{"compound": "the aqueous cleavage of the Ta-O bond of TaO(OH)2-OTaO(OH)2 (a cluster model of Ta2O5) by acid hydrolysis with H3O⁺", "system": "3 further explicit waters, etchant at 1 mol/L, hydrolysis", "method": "ωB97M-V/SMD//B3LYP-D4", "remark": "this method missed its lab check; the metal has fewer neighbors than in many solids, so may react far more easily than its film; the metal may hold too few waters; ωB97M-V's barriers on metals are below measured ones; forms with a further bridge, which can be much lower, were left out", "gas-phase electronic contribution to the activation free energy at 25 °C [kJ/mol]": 80.7, "continuum solvation contribution to ΔG‡ at 25 °C [kJ/mol]": -13.0, "ΔZPE‡ at 25 °C [kJ/mol]": 0.5, "thermal enthalpy correction to ΔG‡ (excluding ZPE) at 25 °C [kJ/mol]": -1.7, "entropic contribution (−TΔS‡) to the Gibbs free energy of activation at 25 °C [kJ/mol]": 1.3}
{"compound": "oxidative attack of H2O2 on the Si–Si bond of Si(SiH3)F2–SiH3 (a cluster representing silicon) in water", "system": "2 further explicit waters, etchant at 1 mol/L, multistep oxidation", "method": "ωB97M-V/SMD//B3LYP-D4", "remark": "this method missed its lab check", "gas-phase electronic contribution to the activation free energy at 25 °C [kJ/mol]": 72.7, "continuum solvation contribution to ΔG‡ at 25 °C [kJ/mol]": -53.9, "ΔZPE‡ at 25 °C [kJ/mol]": -2.5, "thermal enthalpy correction to ΔG‡ (excluding ZPE) at 25 °C [kJ/mol]": -2.7, "entropic contribution (−TΔS‡) to the Gibbs free energy of activation at 25 °C [kJ/mol]": 56.0}
{"compound": "the aqueous oxidation of the Si-Si bond of SiH(OSiH3)2-SiH3 (a cluster model of silicon's native oxide) by H2O2 with HF", "system": "3 further explicit waters, etchant at 1 mol/L, its parts already together, one-step oxidation", "method": "ωB97M-V/SMD//B3LYP-D4", "remark": "this method missed its lab check", "gas-phase electronic contribution to the activation free energy at 25 °C [kJ/mol]": 80.5, "continuum solvation contribution to ΔG‡ at 25 °C [kJ/mol]": -32.0, "ΔZPE‡ at 25 °C [kJ/mol]": 0.4, "thermal enthalpy correction to ΔG‡ (excluding ZPE) at 25 °C [kJ/mol]": -3.2, "entropic contribution (−TΔS‡) to the Gibbs free energy of activation at 25 °C [kJ/mol]": 62.9}
{"compound": "rupture of the Si–N linkage upon HF2⁻ attack on Si(OH)3–NHSiH3 (a molecular model of silicon nitride) in aqueous media", "system": "6 further explicit waters, etchant at 1 mol/L, associative path", "method": "ωB97M-V/SMD//B3LYP-D4", "remark": "this method missed its lab check; ωB97M-V's Si-N barriers are far below those from measured etch rates", "gas-phase electronic contribution to the activation free energy at 25 °C [kJ/mol]": -10.8, "continuum solvation contribution to ΔG‡ at 25 °C [kJ/mol]": -8.3, "ΔZPE‡ at 25 °C [kJ/mol]": 17.6, "thermal enthalpy correction to ΔG‡ (excluding ZPE) at 25 °C [kJ/mol]": -2.0, "entropic contribution (−TΔS‡) to the Gibbs free energy of activation at 25 °C [kJ/mol]": 57.8}
{"compound": "the aqueous oxidation of the Al-P bond of AlCl2(H2O)-PH2 (a cluster model of AlP) by H2O2", "system": "3 further explicit waters, etchant at 1 mol/L, multistep oxidation", "method": "ωB97M-V/SMD//B3LYP-D4", "remark": "this method missed its lab check; probably too high, as this functional overestimates saddles with a long O-O bond; the metal has fewer neighbors than in many solids, so may react far more easily than its film; the metal may hold too few waters; ωB97M-V's barriers on metals are below measured ones", "gas-phase electronic contribution to the activation free energy at 25 °C [kJ/mol]": 62.3, "continuum solvation contribution to ΔG‡ at 25 °C [kJ/mol]": 17.8, "ΔZPE‡ at 25 °C [kJ/mol]": -0.6, "thermal enthalpy correction to ΔG‡ (excluding ZPE) at 25 °C [kJ/mol]": -2.7, "entropic contribution (−TΔS‡) to the Gibbs free energy of activation at 25 °C [kJ/mol]": 6.5}
{"compound": "scission of the Ge–O linkage in Ge(GeH3)3–OGeH3 (cluster representing the native oxide on Ge) by HCl in water", "system": "3 further explicit waters, etchant at 1 mol/L, its parts already together, associative path", "method": "ωB97M-V/SMD//B3LYP-D4", "remark": "this method missed its lab check; rough, as its top isn't a saddle", "gas-phase electronic contribution to the activation free energy at 25 °C [kJ/mol]": -25.0, "continuum solvation contribution to ΔG‡ at 25 °C [kJ/mol]": -12.7, "ΔZPE‡ at 25 °C [kJ/mol]": 7.1, "thermal enthalpy correction to ΔG‡ (excluding ZPE) at 25 °C [kJ/mol]": 2.9, "entropic contribution (−TΔS‡) to the Gibbs free energy of activation at 25 °C [kJ/mol]": 50.5}
{"compound": "Si–O bond cleavage in Si(OSiH3)3-OH (a cluster model of SiO2) by H3PO4 together with H3O⁺ in aqueous solution", "system": "3 further explicit waters, etchant at 1 mol/L, its parts already together, associative path", "method": "ωB97M-V/SMD//B3LYP-D4", "remark": "this method missed its lab check", "gas-phase electronic contribution to the activation free energy at 25 °C [kJ/mol]": -46.8, "continuum solvation contribution to ΔG‡ at 25 °C [kJ/mol]": 37.2, "ΔZPE‡ at 25 °C [kJ/mol]": 10.7, "thermal enthalpy correction to ΔG‡ (excluding ZPE) at 25 °C [kJ/mol]": -4.1}
{"compound": "Si-C bond rupture in the SiF3-CH2F model cluster by HF2⁻(aq), representing a pristine or plasma-processed low-k film", "system": "3 further explicit waters, etchant at 1 mol/L, associative path", "method": "ωB97M-V/SMD//B3LYP-D4", "remark": "this method missed its lab check", "gas-phase electronic contribution to the activation free energy at 25 °C [kJ/mol]": 164.8, "continuum solvation contribution to ΔG‡ at 25 °C [kJ/mol]": -67.7, "ΔZPE‡ at 25 °C [kJ/mol]": -6.9, "thermal enthalpy correction to ΔG‡ (excluding ZPE) at 25 °C [kJ/mol]": -3.0, "entropic contribution (−TΔS‡) to the Gibbs free energy of activation at 25 °C [kJ/mol]": 8.2}
{"compound": "Ti–O bond cleavage in Ti(OH)3-OTi(OH)3 (a cluster model of TiO2) by H2SO4 in aqueous solution", "system": "3 further explicit waters, etchant at 1 mol/L, its parts already together, a path on which the metal first binds the new group", "method": "ωB97M-V/SMD//B3LYP-D4", "remark": "this method missed its lab check; the metal has fewer neighbors than in many solids, so may react far more easily than its film; the metal may hold too few waters; ωB97M-V's barriers on metals are below measured ones; forms with a further bridge, which can be much lower, were left out", "gas-phase electronic contribution to the activation free energy at 25 °C [kJ/mol]": 12.1, "continuum solvation contribution to ΔG‡ at 25 °C [kJ/mol]": 15.7, "ΔZPE‡ at 25 °C [kJ/mol]": 4.4, "thermal enthalpy correction to ΔG‡ (excluding ZPE) at 25 °C [kJ/mol]": -5.3, "entropic contribution (−TΔS‡) to the Gibbs free energy of activation at 25 °C [kJ/mol]": 11.0}
{"compound": "F⁻ attack on an In(OH)2(H2O)-NHIn(OH)2(H2O) cluster representing InN with In–N bond rupture in aqueous medium", "system": "3 further explicit waters, etchant at 1 mol/L, a path on which the metal first binds the new group", "method": "ωB97M-V/SMD//B3LYP-D4", "remark": "this method missed its lab check; the metal has fewer neighbors than in many solids, so may react far more easily than its film; the metal may hold too few waters; ωB97M-V's barriers on metals are below measured ones; forms with a further bridge, which can be much lower, were left out", "gas-phase electronic contribution to the activation free energy at 25 °C [kJ/mol]": 112.3, "continuum solvation contribution to ΔG‡ at 25 °C [kJ/mol]": -44.3, "ΔZPE‡ at 25 °C [kJ/mol]": -6.5, "thermal enthalpy correction to ΔG‡ (excluding ZPE) at 25 °C [kJ/mol]": 0.0, "entropic contribution (−TΔS‡) to the Gibbs free energy of activation at 25 °C [kJ/mol]": 0.1}
{"compound": "Cl⁻ attack on a Ti(OH)3-OTi(OH)3 cluster representing TiO2 with Ti–O bond rupture in aqueous medium", "system": "3 further explicit waters, etchant at 1 mol/L, a path on which the metal first binds the new group", "method": "ωB97M-V/SMD//B3LYP-D4", "remark": "this method missed its lab check; the metal has fewer neighbors than in many solids, so may react far more easily than its film; the metal may hold too few waters; ωB97M-V's barriers on metals are below measured ones; forms with a further bridge, which can be much lower, were left out", "gas-phase electronic contribution to the activation free energy at 25 °C [kJ/mol]": 102.5, "continuum solvation contribution to ΔG‡ at 25 °C [kJ/mol]": -65.6, "ΔZPE‡ at 25 °C [kJ/mol]": 7.0, "thermal enthalpy correction to ΔG‡ (excluding ZPE) at 25 °C [kJ/mol]": -2.2, "entropic contribution (−TΔS‡) to the Gibbs free energy of activation at 25 °C [kJ/mol]": 6.6}
{"compound": "the aqueous cleavage of the Si-H bond of Si(OSiH3)2(SiH3)-H (a cluster model of silicon's native oxide) by OH⁻ with N(CH3)4⁺", "system": "3 further explicit waters, etchant at 1 mol/L, its parts already together, associative path", "method": "ωB97M-V/SMD//B3LYP-D4", "remark": "this method missed its lab check", "gas-phase electronic contribution to the activation free energy at 25 °C [kJ/mol]": -22.7, "continuum solvation contribution to ΔG‡ at 25 °C [kJ/mol]": -6.8, "ΔZPE‡ at 25 °C [kJ/mol]": 2.4, "thermal enthalpy correction to ΔG‡ (excluding ZPE) at 25 °C [kJ/mol]": -1.9, "entropic contribution (−TΔS‡) to the Gibbs free energy of activation at 25 °C [kJ/mol]": 61.2}
{"compound": "OH⁻ attack on Si(SiH3)3-H (a cluster representing silicon) with Si–H cleavage in water", "system": "4 further explicit waters, etchant at 1 mol/L, associative path", "method": "ωB97M-V/SMD//B3LYP-D4", "remark": "this method missed its lab check", "gas-phase electronic contribution to the activation free energy at 25 °C [kJ/mol]": -20.0, "continuum solvation contribution to ΔG‡ at 25 °C [kJ/mol]": 44.1, "ΔZPE‡ at 25 °C [kJ/mol]": -2.9, "thermal enthalpy correction to ΔG‡ (excluding ZPE) at 25 °C [kJ/mol]": -0.2, "entropic contribution (−TΔS‡) to the Gibbs free energy of activation at 25 °C [kJ/mol]": 55.0}
{"compound": "the aqueous oxidation of the Si-H bond of Si(OH)3-H by H2SO5", "system": "3 further explicit waters, etchant at 1 mol/L, its parts already together, multistep oxidation", "method": "ωB97M-V/SMD//B3LYP-D4", "remark": "this method missed its lab check", "gas-phase electronic contribution to the activation free energy at 25 °C [kJ/mol]": 8.7, "continuum solvation contribution to ΔG‡ at 25 °C [kJ/mol]": 43.0, "ΔZPE‡ at 25 °C [kJ/mol]": -1.8, "thermal enthalpy correction to ΔG‡ (excluding ZPE) at 25 °C [kJ/mol]": -0.7, "entropic contribution (−TΔS‡) to the Gibbs free energy of activation at 25 °C [kJ/mol]": 50.9}
{"compound": "Si–O bond-breaking reaction of the OH⁻ anion with the tin silicate cluster SiF3-OSn(OH)3 in water", "system": "3 further explicit waters, etchant at 1 mol/L, associative path", "method": "ωB97M-V/SMD//B3LYP-D4", "remark": "this method missed its lab check; the metal has fewer neighbors than in many solids, so may react far more easily than its film; the metal may hold too few waters; forms with a further bridge, which can be much lower, were left out", "gas-phase electronic contribution to the activation free energy at 25 °C [kJ/mol]": 74.7, "continuum solvation contribution to ΔG‡ at 25 °C [kJ/mol]": -44.5, "ΔZPE‡ at 25 °C [kJ/mol]": -7.0, "thermal enthalpy correction to ΔG‡ (excluding ZPE) at 25 °C [kJ/mol]": -6.2, "entropic contribution (−TΔS‡) to the Gibbs free energy of activation at 25 °C [kJ/mol]": 13.5}
{"compound": "Si–N bond cleavage in SiF3-NHSi(CH3)3 (a cluster model of SiCN) by HF together with H3O⁺ in aqueous solution", "system": "3 further explicit waters, etchant at 1 mol/L, its parts already together, associative path", "method": "ωB97M-V/SMD//B3LYP-D4", "remark": "this method missed its lab check; another path, with a much lower barrier, may be taken instead; ωB97M-V's Si-N barriers are far below those from measured etch rates", "gas-phase electronic contribution to the activation free energy at 25 °C [kJ/mol]": 21.9, "continuum solvation contribution to ΔG‡ at 25 °C [kJ/mol]": 67.9, "ΔZPE‡ at 25 °C [kJ/mol]": -11.4, "thermal enthalpy correction to ΔG‡ (excluding ZPE) at 25 °C [kJ/mol]": 5.9, "entropic contribution (−TΔS‡) to the Gibbs free energy of activation at 25 °C [kJ/mol]": -13.4}